Calculated properties

MnNi3Te2Se2 in Cmm2 | PBEsol (remark: doubtful: the cells may be in different spin or electronic states, so their differences needn't come from the stated change) | energy of mixing from MnNi3Se4 and MnNi3Te4 in the P-43m structure: -6.653 meV/atom